Computed values

When Ca$_4$Ag$_2$ZnGa (R-3m, No. 166) is calculated with r2SCAN, the volume is 24.7 Å³ per atom.
We ran r2SCAN on vaterite CaCO$_3$ (Ama2 model) and found that its electron mass (along a) is 1.3 m_e, its electron mass (along b) is 1.9 m_e and its electron mass (along c) is 5.1 m_e.
When bcc Cu is calculated with r2SCAN, the states at the Fermi level per eV per atom of its element (Cu 3d) is 0.099.
When Cs$_4$HTeI (I4mm, No. 107) is calculated with r2SCAN+rVV10, the electrons per atom (filled shells, Te 5p) is 5.4, the band centre from the valence band top (filled shells, Te 5p) is -0.26 eV, the electrons per atom (filled shells, I 5p) is 5.7 and the band centre from the valence band top (filled shells, I 5p) is -2.66 eV.
When MnRh$_3$Ge$_2$ (P6$_3$/mmc, No. 194) is calculated with r2SCAN, the permittivity at 633 nm (ε1) is -2.2 and the permittivity at 633 nm (ε2) is 20.
When CaMg$_2$Au$_4$ (Immm, No. 71) is calculated with r2SCAN, the colour CIELAB (L*) is 87, the colour CIELAB (a*) is -1, the colour CIELAB (b*) is 3 and the colour CIELAB (C*) is 3.
When Sr2RhIrSi2 (P-4m2) is calculated with r2SCAN+rVV10, the interband ε2 (0.5 eV) is 11, the interband ε2 (0.75 eV) is 18, the interband ε2 (1 eV) is 24, the interband ε2 (1.25 eV) is 15, the interband ε2 (1.5 eV) is 15 and the interband ε2 (2 eV) is 9.9.
When CaLaCrVO$_6$ (Pc, No. 7) is calculated with r2SCAN+U, the net magnetic moment is 0.00 μB per atom.
When V$_2$Co$_9$Pd (P4/mmm, No. 123) is calculated with r2SCAN, the plasma frequency is 3.64 eV, the rms Fermi velocity is 2.58 ×10⁵ m/s, the resistivity times mean free path is 11.2 ×10⁻¹⁶ Ω m², the lowest plasma frequency is 3.17 eV, the highest plasma frequency is 3.85 eV and the resistivity times mean free path along best axis is 9.90 ×10⁻¹⁶ Ω m².
We ran r2SCAN on PbEuZr$_2$O$_6$ (Imm2, No. 44) and found that its magnetisation is 0.58 T.
When CsRbSiTe$_3$ (C2/m, No. 12) is calculated with r2SCAN+rVV10, the mean Bader basin volume (Cs) is 41.7 Å³, the mean Bader basin volume (Rb) is 30.9 Å³, the mean Bader basin volume (Si) is 16.3 Å³ and the mean Bader basin volume (Te) is 54.1 Å³.
We ran r2SCAN on Ba2MgZn2 (C2/c) and found that its interband ε2 (3 eV) is 6.7 and its interband ε2 (5 eV) is 3.3.